First-principles data

r2SCAN meta-GGA run on rhombohedral BaMgPdAl [R3m], Ge substitutional on Al, sublattice concentration 1/8 finished: substitution energy E_sub = -0.51 eV
DFT (PBEsol) run on tetragonal La4Ni4FeRu3Al8 [I-42m] finished: volumetric mass density = 6.389 g/cc, average nearest-neighbor distance ⟨dNN⟩ = 2.565 Å, a-axis lattice constant = 6.116 Å, lattice parameter c = 18.97 Å, average distance from Ru to its 4 nearest neighbors = 2.475 Å, average distance from Fe to its 4 nearest neighbors = 2.438 Å
r2SCAN meta-GGA run on Ir3Co [I4/mmm], (100) surface, 3.7 Å film finished: DOS within ~0.2 eV of EF = 1.060 states/eV per atom, spin polarization near EF = -23.20 %, max. atomic spin moment ms = 2.207 μ_B
HSE06 hybrid DFT run on Ga2Al4N3As3 [P3m1], Hg substituting for Al (next to 4 As), 1 in 12 (remark: doubtful: it includes the strain energy of another functional's geometry) finished: substitution energy E_sub = 1.90 eV